CaZr₇Ta₈C₁₆ in P1̄ by r²SCAN => formation energy -0.8 eV per atom
CaSm₁₆Zn₇Sb₃₂ in I4̄2m, without spin polarization by r2SCAN+rVV10 => formation energy -0.9 eV per atom